Calculated properties

τ-MnAl (space group P4/mmm), Fe replacing Mn (FeMn), substituted fraction x = 1/16 by r2SCAN -> electronic DOS in a window of about ±0.4 eV centered on the Fermi energy 0.511 states/eV per atom, spin polarisation of the electronic states near the Fermi level -37.82 %, largest single-site spin moment (m_max) 2.977 μB
Cu₆ZnO₈ (space group Fm3̄m), Al replacing Zn (AlZn), substituted fraction x = 1/4 by PBEsol -> substitution energy -3.76 eV
Ce₂YCd₉ (space group Immm) by PBEsol -> magnetization M 0.15 μB per atom
Rb₂CaBr₄ (110) surface (space group C2/m), 8.2-Å-thick slab by HISS -> computed bandgap energy 5.75 eV
ZrVAg (space group P4/nmm), W replacing vanadium (W_V), substituted fraction x = 1/8 by HSE06 -> substitution energy -0.02 eV
Cu₂CoBr₄ (101) surface (space group I4̄2m), 4.9-Å-thick slab by HISS -> magnetization M 0.43 μB per atom
β-quartz GeO₂ by revTPSS (remark: doubtful) -> harmonic average of the effective mass of holes over crystal directions 3.533 m0
Ca2Pd2Cu, (100) film, about 7 Å thick (on the ordered crystal's own axes), with Mg for the outermost Ca by HSE06 -> work function φ 3.98 eV
SrInP (100) surface (space group P4/nmm), 8.6-Å-thick slab by r2SCAN -> work function φ 3.38 eV
Zn₂Al₃ (space group P3̄m1) by HSE06 -> electronic DOS in a window of about ±0.4 eV centered on the Fermi energy 0.315 states/eV per atom
In3Ga4P7 (space group R3m), neutral P-on-Ga antisite (site 1 of 4), 42-atom cell by MS0 -> computed maximum gap around the Fermi energy 0.229 eV, computed E_gap (HOMO-LUMO) 0.229 eV
VRh₂Pt (space group Ama2), neutral Rh-site vacancy (v_Rh) (next to 4 Pt, 4 Rh and 4 V), supercell size: 32 atoms by r2SCAN -> mean radial displacement of the defect's first coordination shell (positive outward) -0.040 angstrom, largest displacement magnitude among host-lattice atoms 0.079 angstrom